optB88-vdW//rev-vdW-DF2 predicts that the step in which adsorbed CH3C(C)C(CH)(CH3)O and adsorbed O react to give adsorbed CH3C(C)C(C)(CH3)O and adsorbed OH on Ru(0001) (remark: the same calculation in rev-vdW-DF2 missed its lab check) has an Ea relative to separately adsorbed reactants of 1.53 eV.
RPBE//rev-vdW-DF2 predicts that the step in which adsorbed CH3N(CH)CH2 and adsorbed O react to give adsorbed CH3N(CH)CH and adsorbed OH on Mo(110) has an Ea relative to separately adsorbed reactants of 1.45 eV.
r2SCAN+rVV10//rev-vdW-DF2 predicts that the elementary step AlH(CH3)2Cl* + Ti(CH3)Cl2* → Al(CH3)2Cl* + TiH(CH3)Cl2* on Al-terminated Al3Ti(110) (remark: the same calculation in rev-vdW-DF2 missed its lab check; may include the slab's own magnetism; the program warned about an electronic state; only an estimate, as no saddle converged) has an Ea relative to separately adsorbed reactants of 0.97 eV.
optB88-vdW//rev-vdW-DF2 gives HI* + O* → OH* + I* on Rh(111) (remark: the same calculation in rev-vdW-DF2 missed its lab check; a lower minimum lies just before the saddle; the top lies below the separated reactants or products) an Ea relative to separately adsorbed reactants of -0.01 eV.
RPBE//rev-vdW-DF2 gives the Al(CH3)3Cl* + Cu* -> Al(CH3)2Cl* + Cu(CH3)* step on the Al-terminated θ-CuAl2(001) slab (remark: the surface itself rearranges; the saddle is only one stage's, and another may be higher; DFT didn't follow the whole path) an Ea relative to separately adsorbed reactants of 0.29 eV.
RPBE//rev-vdW-DF2 predicts that the reaction CH3* + O* → CH2* + OH* on Cu(111) has an Ea relative to separately adsorbed reactants of 1.17 eV.
optB88-vdW//rev-vdW-DF2 gives the reaction TiCl4* + H* → TiCl3* + HCl* on N/Ti-terminated TiN(100) (remark: the same calculation in rev-vdW-DF2 missed its lab check; the saddle is only one stage's, and another may be higher; freeing the products takes more than this barrier; DFT didn't follow the whole path; a reactant or product has no intact minimum) an Ea relative to separately adsorbed reactants of 2.12 eV.
rev-vdW-DF2 predicts that the elementary step Al(C2H5)3Cl* + TaCl4* → Al(C2H5)2Cl* + Ta(C2H5)Cl4* on Al-terminated Al3Ta(110) (remark: this method missed its lab check; the program warned about an electronic state; the surface itself rearranges) has an Ea relative to separately adsorbed reactants of 1.60 eV.
r2SCAN+rVV10//rev-vdW-DF2 predicts that the reaction WOCl4* + Al* → WOCl3* + AlCl* on W(110) (remark: the same calculation in rev-vdW-DF2 missed its lab check; the barrier may be too low, as DFT didn't follow the whole path) has an Ea relative to separately adsorbed reactants of 0.26 eV.
rev-vdW-DF2 predicts that the reaction Ir(C2H4)2(Cp)* + H* → Ir(C2H4)2* + CpH* on Ir(111) (remark: this method missed its lab check; the path may rise further; only an estimate, as no saddle converged) has an Ea relative to separately adsorbed reactants of 1.22 eV.
optB88-vdW//rev-vdW-DF2 predicts that the surface step MoO2Br2* + H* ⟶ MoO2Br* + HBr* on tetragonal MoSi2(112) terminated by Si (remark: the same calculation in rev-vdW-DF2 missed its lab check) has an Ea relative to separately adsorbed reactants of 1.29 eV.
RPBE//rev-vdW-DF2 predicts that the reaction Ti(CH3)Cl3* + AlI2* → Ti(CH3)Cl2* + AlClI2* on Al-terminated γ-TiAl(110) (remark: may include the slab's own magnetism) has an Ea relative to separately adsorbed reactants of 0.54 eV.